According to DFT-PBEsol, wurtzite-structure AlN with 33.3% of its cation sites occupied by Sc ((0001) film, εxx = εyy = -3%, single SQS cell (Al32Sc16N48), lowest unconstrained switching pathway found, 48 f.u. switched) (remark: not checked against measurements) has a polarization switching barrier of 69.0 meV per formula unit. According to B2GP-PLYP-D3(BJ)//ωB97X-D3(BJ), electron attachment to an isolated Si(NH2)3 molecule with dissociation into neutral Si(NH2)2 and the NH2⁻ anion (remark: not checked against measurements) has a thermodynamic threshold energy at 0 K of 1.76 eV.